trigonal CaMg$_{5}$Sb$_{4}$ (calcium magnesium antimonide) (P$\bar{3}$m1, No. 164), in the unit cell of CaMg$_{5}$As$_{4}$
functional: PBE0
calculated E$_{g}$^dir: 2.794 eV

Ti6FeRuRh4 (I4/mmm)
functional: r2SCAN+rVV10
calculated VBM–CBM gap: 0.00 eV

orthorhombic Sc-Ni-Bi compound Sc$_{2}$NiBi (Amm2, No. 38)
functional: HSE06
mean density of states in a window of roughly ±0.2 eV centred on E$_{F}$: 0.367 states/eV per atom
mean carrier speed at the Fermi energy: 4.038 10⁵ m/s
Voigt–Reuss–Hill shear modulus: 47.52 GPa
E$_{Hill}$: 120.3 GPa
Hill-averaged Poisson ratio: 0.266
v$_{L}$ (polycrystal): 4.594 km s⁻¹

monoclinic Hf-Nb-Pd-In compound Hf$_{2}$Nb$_{2}$PdIn (Pm, No. 6)
functional: LDA
remark: doubtful: it includes the strain energy of another functional's geometry
mixing energy relative to Nb$_{4}$PdIn and Hf$_{4}$PdIn in the Cmmm structure: 42.16 meV atom⁻¹

monoclinic magnesium metasilicate (MgSiO$_{3}$) (P2$_{1}$/m, No. 11)
functional: LDA
formation enthalpy: -3.11 eV atom⁻¹
experiment: MgSiO3 (enstatite, Pbca): formation enthalpy = -1548.9 kJ/mol (298 K)

rhombohedral SrPb$_{3}$S$_{4}$ (strontium lead sulfide) (R$\bar{3}$m, No. 166), -1% axial strain in the [1$\bar{1}$00] direction
functional: r2SCAN
remark: without LO-TO splitting
highest-frequency Γ mode without LO–TO splitting: 252 cm^-1

Na3Eu2BiS6 (C2/m)
functional: PBEsol
mean density of states in a window of roughly ±0.4 eV centred on E$_{F}$: 0.987 states/eV per atom
spin polarization P close to the Fermi level: 92.24 %
Voigt–Reuss–Hill shear modulus: 24.41 GPa
E$_{Hill}$: 61.42 GPa
maximum local spin moment: 6.351 Bohr magnetons
mixing energy relative to NaEuS$_{2}$ and NaBiS$_{2}$ in the R$\bar{3}$m structure: 1.991 meV atom⁻¹

rhombohedral FeAuF$_{6}$ (iron gold fluoride) (R$\bar{3}$, No. 148), (10$\bar{1}$0) biaxial strain, ε = -0.8%
functional: BLYP
magnetic moment per atom: 0.38 μ_B/atom

Na2PdF6 (P-3m1)
functional: SevenNet-l3i5 (machine-learned potential)
formation enthalpy: -1.99 eV atom⁻¹

In₂STeSe (Cc)
functional: r2SCAN-L
formation enthalpy: -0.57 eV atom⁻¹

rhombohedral GePt$_{2}$SnZr$_{2}$ (R3m, No. 160)
functional: WC
electron band mass: 0.96 mₑ

pyrite-type zinc diselenide (Pa$\bar{3}$, No. 205)
functional: PBEsol
formation enthalpy: -0.34 eV atom⁻¹

monoclinic RbCN (Cc)
functional: GW (G0W0@r2SCAN)
calculated VBM–CBM gap: 9.25 eV

tetragonal Sc-Pd-Au compound ScPdAu (I4mm, No. 107)
functional: HSE06
calculated VBM–CBM gap: 0.00 eV

IrRbKCsH₆ (F4̄3m)
functional: r2SCAN
lowest optical phonon frequency at Γ (imaginary shown as negative): 78.82 cm^-1
one-third of the trace of the high-frequency dielectric tensor: 3.275
directionally averaged long-wavelength refractive index: 1.810
birefringence (n$_{e}$ − n$_{o}$): 0.000

rhombohedral La$_{2}$Rh$_{3}$Ge (lanthanum rhodium germanide) (R$\bar{3}$m, No. 166), biaxially strained by -4.5% in the (0001) plane, cell otherwise fixed
functional: optB88-vdW
mean density of states in a window of roughly ±0.2 eV centred on E$_{F}$: 0.525 states/eV per atom